Simulation summary

| crystal | symmetry | case | theory | ionization potential [eV] |
|---|---|---|---|---|
| (100) ordered Ga0.2Al0.8As surface | Imm2 | 8.0 Å film | HSE06@PBE | 5.7 |